DFT results

When BaMgSe2 (space group R3m) is calculated with DFT-LDA, the formation energy from the elements is -1.66 eV atom⁻¹.
When Tl4As3Bi (space group P-43m) is calculated with DFT-LDA, the formation energy from the elements is 0.17 eV atom⁻¹.
When TiNb3Si8 (space group Cm) is calculated with r2SCAN-L (remark: doubtful: it includes the strain energy of another functional's geometry), the formation energy from the elements is -0.34 eV atom⁻¹.
We ran r²SCAN on Ti3AgN2 (space group P63/mmc) and found that its formation energy from the elements is -1.32 eV atom⁻¹.